Simulation summary

Calculations on Hg2 Se1 Te1 (P3m1) with DFT-r2SCAN yield a lattice parameter a of 4.517 Å and a lattice constant c of 22.13 Å. Calculations on bismuth-site arsenic in Bi1 Mg3 Rh3 (R$\bar{3}$m) (sublattice concentration 1/4) with DFT-r2SCAN yield a lattice parameter a of 8.794 Å, a lattice constant c of 5.419 Å, a ⟨d$_{NN}$⟩ (dopant site, 6-fold coordination) of 2.572 Å and a relative change in mean atomic volume of -2.329 %. Calculations on indium-site gadolinium in rock salt InSe (Fm$\bar{3}$m) (sublattice concentration 1/16) with DFT-PBEsol yield a lattice parameter a of 5.838 Å, a ⟨d$_{NN}$⟩ (dopant site, 6-fold coordination) of 2.867 Å and a relative change in mean atomic volume of 1.447 %. Calculations on Au substituting for Pd (site 1 of 4) in NbPd9Ag2 (P4/mmm) (1 in 18) with DFT-r2SCAN yield a lattice parameter a of 3.974 Å, a lattice constant c of 11.81 Å, a ⟨d$_{NN}$⟩ (dopant site, 12-fold coordination) of 2.771 Å and a relative change in mean atomic volume of 0.771 %. Calculations on As2 Ba4 Cl1 I1 (P2/m) with DFT-r2SCAN yield a lattice parameter a of 8.319 Å, a unit-cell edge length b of 4.801 Å and a lattice constant c of 8.450 Å. Calculations on Sb substituting for Ni in Ni2Mn3O8 (C2/m) (1 in 8) with DFT-r2SCAN yield a lattice parameter a of 9.530 Å, a unit-cell edge length b of 5.704 Å, a lattice constant c of 4.881 Å, a ⟨d$_{NN}$⟩ (dopant site, 5-fold coordination) of 2.149 Å and a relative change in mean atomic volume of 3.811 %. With DFT-r2SCAN, we obtain for antimony-site lead in Ga1 Hf6 Sb2 (P$\bar{6}$2m) (sublattice concentration 1/6) a lattice parameter a of 7.543 Å, a lattice constant c of 3.872 Å, a ⟨d$_{NN}$⟩ (dopant site, 9-fold coordination) of 2.997 Å and a relative change in mean atomic volume of 0.484 %. With DFT-r2SCAN, we obtain for Co1 Ni4 Si10 (C2/m) a lattice parameter a of 6.560 Å, a unit-cell edge length b of 3.785 Å and a lattice constant c of 15.63 Å.